InGa3N4 in P3m1, N on In's site | r2SCAN with HSE06 band edges | zero-phonon line (ZPL) for hole capture at q = 0: 1.30 eV | relaxation energy E_rel (hole capture, initial charge 0): 0.27 eV | mean phonon energy ħω for hole capture at q = 0: 57 meV | Huang–Rhys factor (lower bound) for hole capture in the 0 charge state: 4.8 | classical hole capture barrier from the configuration coordinate diagram (initial charge 0): 0.96 eV | peak emission energy E_em for hole capture at charge 0 (if radiative): 1.03 eV